First-principles data

Crystal & Space group & Functional & Result \\
\hline
triclinic Zn$_2$MnNbO$_6$ & P1, #1 & r²SCAN+U & energy above hull 65 meV/atom; density 5.79 g/cm³ \\
monoclinic NpSeBr$_9$ & P2$_1$/m, #11 & r²SCAN+rVV10 & net moment 0.18 μB per atom \\
Sc2TiSnC & P4/mmm & r2SCAN & electrons per atom (filled shells, Sc 3d) 1.9; band centre from the Fermi level (filled shells, Sc 3d) -2.54 eV; electrons per atom (filled shells, Ti 3d) 2.8; band centre from the Fermi level (filled shells, Ti 3d) -1.99 eV; electrons per atom (filled shells, Sn 5s) 1.4; band centre from the Fermi level (filled shells, Sn 5s) -8.26 eV \\
SrCaAuZn & Amm2 & r2SCAN & wavelength (dip in reflectance) 420 nm; reflectance (dip in reflectance) 45 % \\